DFT results

r2SCAN meta-GGA gives PtNi<sub>2</sub>Co<sub>3</sub> (P4/mmm) (at the lattice parameters of PtNi<sub>2</sub>Al<sub>3</sub>) (remark: without LO-TO splitting) a highest zone-center phonon frequency of 233 cm⁻¹.

vdW-DF-cx predicts that TaOs<sub>3</sub> (Pm-3m) has a volume of 14.9 Å³ per atom.

DFT (PBEsol) gives trigonal InGaAl2Sb4 (P3m1) a lowest optical phonon at the zone centre (negative if imaginary) of 30.50 cm⁻¹, a mean lattice thermal conductivity at 300 K of 11.72 W/(m K), a lattice thermal conductivity across the c axis at 300 K of 13.22 W/(m K), a lattice thermal conductivity along the c axis at 300 K of 8.722 W/(m K) and a mean lattice thermal conductivity at 300 K with a single isotope of each element of 11.85 W/(m K).

r2SCAN meta-GGA gives Ta<sub>4</sub>Ti<sub>3</sub> (P6/mmm) a lowest optical phonon at the zone centre (negative if imaginary) of 50.13 cm⁻¹.

rVV10 gives NiSbTe (P3m1) a lowest optical phonon at the zone centre (negative if imaginary) of 89.05 cm⁻¹.

optB86b-vdW predicts that Mg<sub>6</sub>NiPtPd<sub>4</sub> (I4/mmm) has a formation energy of -0.66 eV per atom.

PBEsol+SOC gives Pd<sub>2</sub>Ni (I4/mmm) (+3% uniaxial strain parallel to [001]) a density of states within about 0.2 eV of the Fermi level of 1.600 states/eV per atom, a largest spin moment on one atom of 0.845 μB and a largest orbital moment on one atom, in size of 0.079 μB.

DFT (PBEsol) predicts that Ti2Al3 (C2/m) has a lowest optical phonon at the zone centre (negative if imaginary) of 191.1 cm⁻¹, an electron-phonon coupling constant λ of 0.494 and an electrons' mean free path at 300 K of 3.092 nm.

rVV10 predicts that 1T-titanium(IV) sulfide (-2% uniaxial strain parallel to [11-20]) (remark: without LO-TO splitting) has a highest zone-center phonon frequency of 355 cm⁻¹.

DFT-LDA gives MgC<sub>2</sub> (magnesium acetylide) (P4<sub>2</sub>/mnm) ((001) biaxial strain, ε = +1%) (remark: without LO-TO splitting) a highest zone-center phonon frequency of 1962 cm⁻¹.

DFT (PBEsol) predicts that Al4P2AsSb (P-42m) (remark: without LO-TO splitting) has a highest zone-center phonon frequency of 395 cm⁻¹.

r2SCAN+rVV10 gives YSc<sub>2</sub>GaN (P4/mmm) a formation energy of -1.27 eV per atom.